Simulation summary

Formula & Case & Functional & Remark & Reaction energy for the conversion step [eV] \\
\hline
clean bixbyite In$_{2}$O$_{3}$(111) & reaction In* + TaCl5(g) → [1 Ta in In's place, with 2 Cl adsorbed]* + InCl3(g) at a top In atom (originally bonded to 5 O), 1.78 nm² cell & HSE06-D3(BJ)//r2SCAN+rVV10 & not checked against measurements & -4.26 \\
clean bixbyite Y$_{2}$O$_{3}$(111) & reaction Y* + NbCl5(g) → [1 Nb in Y's place, with 2 Cl adsorbed]* + YCl3(g) at a top Y atom (originally bonded to 5 O), 1.94 nm² cell & ωB97M-V//r2SCAN+rVV10 & not checked against measurements & -5.29 \\
bare α-Al2O3(0001) & reaction Al* + WF6(g) → [1 W in Al's place, with 3 F adsorbed]* + AlF3(g) at a top Al atom (originally bonded to 3 O), 1.37 nm² cell & rev-vdW-DF2//r2SCAN+rVV10 & not checked against measurements; the new atom lies far from the old one's site & -3.75 \\
bare MgO(100) & reaction Mg* + MoF6(g) → [1 Mo in Mg's place, with 4 F adsorbed]* + MgF2(g) at a top Mg atom (originally bonded to 5 O), 1.41 nm² cell & r2SCAN+rVV10 & not checked against measurements & -2.01 \\
clean amorphous HfO$_{2}$ surface & reaction Hf* + 2 BBr3(g) → [2 B in Hf's place, with 2 Br adsorbed]* + HfBr4(g) at a top Hf atom (originally bonded to 5 O), 1.19 nm² cell & r2SCAN+rVV10 & not checked against measurements; one patch of a glass that a learned potential made; the new atom lies far from the old one's site & -4.85 \\
bare α-Fe2O3(01-12) & reaction Fe* + AlCl3(g) → [1 Al in Fe's place]* + FeCl3(g) at a top Fe atom (originally bonded to 5 O), 1.35 nm² cell & rev-vdW-DF2//r2SCAN+rVV10 & not checked against measurements & -0.27 \\
bare wurtzite ZnO(10-10) & reaction Zn* + WF6(g) → [1 W in Zn's place, with 4 F adsorbed]* + ZnF2(g) at a top Zn atom (originally bonded to 3 O), 1.34 nm² cell & HSE06-D3(BJ)//r2SCAN+rVV10 & not checked against measurements & -0.78 \\
bare β-Ga2O3(010) & reaction Ga* + HfCl4(g) → [1 Hf in Ga's place, with 1 Cl adsorbed]* + GaCl3(g) at a top Ga atom (originally bonded to 3 O), 1.37 nm² cell & RPBE//r2SCAN+rVV10 & not checked against measurements; the surface is metastable, as it has a lower form & -2.26 \\
bare Cr$_{2}$O$_{3}$(01$\bar{1}$2) surface & reaction Cr* + TiCl4(g) → [1 Ti in Cr's place, with 1 Cl adsorbed]* + CrCl3(g) at a top Cr atom (originally bonded to 5 O), 1.32 nm² cell & HSE06-D3(BJ)//r2SCAN+rVV10 & not checked against measurements & -0.32 \\
bare rutile SnO2(110) & reaction Sn* + SiCl4(g) → [1 Si in Sn's place]* + SnCl4(g) at a top Sn atom (originally bonded to 5 O), 1.29 nm² cell & HSE06-D3(BJ)//r2SCAN+rVV10 & not checked against measurements; sensitive to the slab's thickness & -0.35 \\
pristine rutile TiO$_{2}$(110) & reaction Ti* + 2 AlCl3(g) → [2 Al in Ti's place, with 2 Cl adsorbed]* + TiCl4(g) at a top Ti atom (originally bonded to 5 O), 1.15 nm² cell & rev-vdW-DF2//r2SCAN+rVV10 & not checked against measurements; sensitive to the slab's thickness; the new atom lies far from the old one's site & -3.22 \\
bare hexagonal La2O3(0001) & reaction La* + AlCl3(g) → [1 Al in La's place]* + LaCl3(g) at a top La atom (originally bonded to 6 O), 1.20 nm² cell & r2SCAN+rVV10 & not checked against measurements & 0.91 \\
m-ZrO$_{2}$($\bar{1}$11), clean surface & reaction Zr* + 2 AlCl3(g) → [2 Al in Zr's place, with 2 Cl adsorbed]* + ZrCl4(g) at a top Zr atom (originally bonded to 6 O), 1.33 nm² cell & HSE06-D3(BJ)//r2SCAN+rVV10 & not checked against measurements & -3.40 \\
bare CuO(111) surface & reaction Cu* + AlCl3(g) → [1 Al in Cu's place, with 1 Cl adsorbed]* + CuCl2(g) at a top Cu atom (originally bonded to 3 O), 1.39 nm² cell & r2SCAN+rVV10 & not checked against measurements; a lower magnetic state may exist; r2SCAN+rVV10 distorts this crystal's cell & -0.89 \\
bare NiO(100) surface & reaction Ni* + SiF4(g) → [1 Si in Ni's place, with 2 F adsorbed]* + NiF2(g) at a top Ni atom (originally bonded to 5 O), 1.38 nm² cell & RPBE//r2SCAN+rVV10 & not checked against measurements & 2.57 \\
bare CoO(100) surface & reaction Co* + BBr3(g) → [1 B in Co's place, with 1 Br adsorbed]* + CoBr2(g) at a top Co atom (originally bonded to 5 O), 1.42 nm² cell & HSE06-D3(BJ)//r2SCAN+rVV10 & not checked against measurements & -1.42 \\
bare CaO(100) surface & reaction Ca* + BCl3(g) → [1 B in Ca's place, with 1 Cl adsorbed]* + CaCl2(g) at a top Ca atom (originally bonded to 5 O), 1.37 nm² cell & rev-vdW-DF2//r2SCAN+rVV10 & not checked against measurements & -1.01 \\